Simulation summary

GeN8Si4Sn [Pm]
functional: PBEsol
energy of mixing from SnSi2N4 and GeSi2N4 in the Pm structure: 12.59 meV/atom